Calculations on the (110) surface of PtNi4 (I4/m) (8.0 Å film) with HISS yield a calculated band gap Eg of 0.00 eV.
With HSE06, we obtain for the (100) surface of YPd2Ga (Pnma) (3.6 Å film) a calculated band gap Eg of 0.00 eV.
Calculations on MgScHf (P4/nmm, no. 129) with r2SCAN+SOC yield a calculated band gap Eg of 0.00 eV.
With HSE06, we obtain for the (100) surface of MgNb2Ir2 (P4/mbm) (3.8 Å film) a calculated band gap Eg of 0.00 eV.
Calculations on Ni3Pd3AgBi (Amm2) with r2SCAN+rVV10 yield a calculated band gap Eg of 0.00 eV.
With HSE06, we obtain for the PdTl₂Cl₆ (110) surface (Fm3̄m, no. 225) (13.7 Å film) a calculated band gap Eg of 2.37 eV.
With HSE06, we obtain for SrMg2PtGa (I4mm) a calculated band gap Eg of 0.00 eV.
Calculations on an atomically thin sheet of P₂WO₈ (P3̄m1, no. 164) (1 layer) with HSE06 yield a calculated band gap Eg of 2.90 eV.
With HSE12, we obtain for the (111) surface of Rb2ReI6 (Fm-3m) (6.5 Å film) (remark: not the ground state) a calculated band gap Eg of 2.71 eV.
Calculations on Pt₃Au₂Cu₂ (P1̄, no. 2) with HSE06 yield a calculated band gap Eg of 0.00 eV.
With HISS+SOC, we obtain for the SnGeBi₂Se₅ (010) surface (Cm, no. 8) (8.7 Å film) a calculated band gap Eg of 0.57 eV.
Calculations on the Sr₄Mg₃Al (110) surface (P4/mmm, no. 123) (14.3 Å film) with HSE06 yield a calculated band gap Eg of 0.00 eV.
With HSE06, we obtain for Ti3SnO8 (P2) a calculated band gap Eg of 4.04 eV.
Calculations on the Sb₃Te₂ (112̄0) surface (R3̄m, no. 166) (10.5 Å film) with LDA yield a calculated band gap Eg of 0.00 eV.
With rVV10, we obtain for an atomically thin sheet of PbAt₂ (P6₃mc, no. 186) (4 layers) a calculated band gap Eg of 1.47 eV.
Calculations on the TaCrAlC (101̄0) surface (P6₃mc, no. 186) (12.9 Å film) with HSE06 yield a calculated band gap Eg of 0.00 eV.
With PBEsol, we obtain for a (100)-oriented slab of Co₂PtNi₃Al₆ (about 12 Å thick ({102} on the underlying tetragonal axes), with Ir for the outermost Co) a calculated band gap Eg of 0.00 eV.
Calculations on the (101) surface of RbCaCl3 (P4/mbm) (4.4 Å film) with HSE12 yield a calculated band gap Eg of 6.76 eV.
With HSE06, we obtain for InAl2PSb2 (Cm) a calculated band gap Eg of 0.34 eV.
Calculations on Y₄Ni₃Ga (Pmm2, no. 25) with HSE06 yield a calculated band gap Eg of 0.00 eV.
With HSE06, we obtain for La4In3 (R-3) a calculated band gap Eg of 0.00 eV.
In experiments on bulk Mg2Si (cubic, Fm-3m), the band gap is 0.77 eV. Calculations on the Mg₂Si (100) surface (P4/nmm, no. 129) (6.2 Å film) with sX-LDA yield a calculated band gap Eg of 0.00 eV.
Calculations on the MgZrN₂ (001) surface (Pnma, no. 62) (11.1 Å film) with r2SCAN+D3(BJ)-ATM yield a calculated band gap Eg of 1.97 eV.
Calculations on the WRu₃CoSi₅ (110) surface (P4mm, no. 99) (6.2 Å film) with HISS yield a calculated band gap Eg of 0.00 eV.